Calculations on tricarbonyl(cycloheptatriene)molybdenum adsorbed on a full inhibitor layer of acetylacetone (enol) (bound by Hacac → C5H7O2* + ½ H2; 2.7 per nm²) on pristine W(110) (1.48 nm² supercell) with transition-state theory on rev-vdW-DF2//r²SCAN+rVV10 (remark: not checked against measurements; with estimated vibrations) yield a log10 k_des (k_des in s⁻¹) for desorption of the intact molecule at 150 °C of 12.9.